compound; system; functional; shortest B-W distance [Å]; Bader charge of the B solute [e]; expansion normal to the boundary, relative to the clean one [Å]
B at the Σ3 (110) twist grain boundary in bcc W; interstitial, 2.35 solute atoms per nm²; r2SCAN meta-GGA; 2.07; -1.30; 0.13